Formula, Symmetry, Case, Theory, Remark, Result
Zr2CoNiBi2, P-4m2, -, MACE-MPA-0 (machine-learned potential), -, Debye temperature from elastic wave velocities 308.0 K
Ca2Pt3InGa4, P-4m2, "neutral Pt vacancy (8-fold site), 30-atom cell, from the pure elements", SCAN+rVV10, doubtful: it includes the strain energy of another functional's geometry, defect formation enthalpy ΔH_f 1.9 eV
ordered In0.75Al0.25P0.5As0.5, P3m1, "neutral native Al interstitial, 32-atom cell", r2SCAN, "doubtful: the moment doesn't fit the electron count, so bands are partly filled on this k-mesh", calculated energy gap between occupied and unoccupied states 0.000 eV
TaMoCN, P-3m1, "neutral O interstitial, 32-atom cell", PBEsol, -, "near-Fermi-level density of states (DOS, window half-width ≈ 0.4 eV) 0.331 states/eV per atom"
ordered CsCuCdSe0.5S1.5, Cm, -, PET-OMAD-S (machine-learned potential), -, formation enthalpy -0.7 eV/atom
(100)-oriented ordered Ta0.875Nb0.125 surface, I4/mmm, 4.6 Å film, HSE06, doubtful: it includes the strain energy of another functional's geometry, specific surface energy 2.6 J/m2
SrPd2Bi, Pna21, "(010) surface, 9.7 Å film", PBEsol, -, specific surface energy 0.9 J/m2
Y2SbTe, P4/mmm, -, LDA, doubtful: it includes the strain energy of another functional's geometry, formation enthalpy -1.3 eV/atom